{"compound": "NbAu4", "space_group": "I4/mmm", "method": "HSE06", "remark": "doubtful: it includes the strain energy of another functional's geometry", "formation energy [eV/atom]": -0.08}
{"compound": "MgY₄AuZn₂", "space_group": "R3̄m, #166", "system": "Mg-site Ag (AgMg), 1-in-4 replacement", "method": "HSE06", "density of states within about 0.4 eV of the Fermi level [states/eV per atom]": 0.575}